According to WC, the (11-20) facet of hcp platinum in P6_3/mmc (slab thickness = 9.7 Å) (remark: doubtful) has an electronic density of states near the Fermi level (within about 0.2 eV) of 1.640 states/eV per atom.
At the GGA-PBEsol level, the (100) facet of orthorhombic Hf2CSi in Imm2 (slab thickness = 7.7 Å) shows an electronic density of states near the Fermi level (within about 0.2 eV) of 0.747 states/eV per atom.
At the GGA-PBE level, the (11-20) facet of trigonal HfNbCN in P3m1 (slab thickness = 6.2 Å) shows an electronic density of states near the Fermi level (within about 0.2 eV) of 0.588 states/eV per atom.
At the GGA-PBEsol level, the (010) facet of orthorhombic TaWO4 in Cmmm (slab thickness = 3.6 Å) (remark: doubtful) shows an electronic density of states near the Fermi level (within about 0.2 eV) of 0.451 states/eV per atom.
At the GGA-PBEsol level, the (010) facet of orthorhombic W3MoSi8 in Cmmm (slab thickness = 11.7 Å) shows an electronic density of states near the Fermi level (within about 0.2 eV) of 0.454 states/eV per atom.
At the GGA-PBEsol level, a (311)-oriented film of AuGe2 (≈8 Å thick, Ge → In substitution at the outermost Ge sites) (remark: doubtful) shows an electronic density of states near the Fermi level (within about 0.2 eV) of 0.363 states/eV per atom.
According to r²SCAN, Mo (molybdenum) has an electronic density of states near the Fermi level (within about 0.2 eV) of 0.563 states/eV per atom and an avg. Fermi velocity v_F of 8.518 10⁵ m/s.
According to GGA-PBE, MAX-phase Ti2AlN has an electronic density of states near the Fermi level (within about 0.2 eV) of 0.460 states/eV per atom.
At the rev-vdW-DF2 level, monoclinic NbSnS4 in P2/m shows an electronic density of states near the Fermi level (within about 0.2 eV) of 0.448 states/eV per atom.
According to GGA-PBE, the (11-20) facet of hexagonal Sr2Ag2AsPb in P-6m2 (slab thickness = 4.7 Å) has an electronic density of states near the Fermi level (within about 0.2 eV) of 1.000 states/eV per atom.
At the r²SCAN level, a (11-20) film of ScB2 (about 11 Å thick, with Hf for the outermost Sc) shows an electronic density of states near the Fermi level (within about 0.2 eV) of 0.393 states/eV per atom.
At the r2SCAN+D3(BJ) level, rhombohedral TaS2 (tantalum(IV) sulfide) in R-3m shows an electronic density of states near the Fermi level (within about 0.2 eV) of 0.511 states/eV per atom.
According to DFT-LDA, cubic LuIn3 in Pm-3m has an electronic density of states near the Fermi level (within about 0.2 eV) of 0.421 states/eV per atom.
At the GGA-PBEsol level, the (100) facet of monoclinic Ag2CuSn in P2_1/m (slab thickness = 14.6 Å) shows an electronic density of states near the Fermi level (within about 0.2 eV) of 0.299 states/eV per atom.
According to WC, orthorhombic PdAuSn8 in C222 has an electronic density of states near the Fermi level (within about 0.2 eV) of 0.419 states/eV per atom.
At the DFT-LDA level, a two-dimensional crystal of rhombohedral NbSTe in R3m (thickness 1 layer) shows an electronic density of states near the Fermi level (within about 0.2 eV) of 1.136 states/eV per atom.